First-principles data

| Compound | Space group | System | Theory | Result |
|---|---|---|---|---|
| tetragonal MoO$_{6}$W | #123 | under biaxial strain of +1% in the (001) plane | DFT (LDA) | lowest optical phonon at the zone centre (negative if imaginary) -677.8 cm⁻¹ |
| rhombohedral Al$_{2}$O$_{6}$ScY | #155 | - | DFT-PBE | lowest optical phonon at the zone centre (negative if imaginary) -186.0 cm⁻¹; mean electronic relative permittivity 4.445; long-wavelength refractive index (mean over directions) 2.108; birefringence (extraordinary less ordinary index) -0.060 |
| hexagonal Nb$_{4}$P$_{5}$Ta | #187 | - | PET-OMat-S (machine-learned potential) | lowest optical phonon at the zone centre (negative if imaginary) 90.98 cm⁻¹ |
| hexagonal LaZn$_{2}$ | #191 | - | DFT-PBEsol | lowest optical phonon at the zone centre (negative if imaginary) 119.5 cm⁻¹ |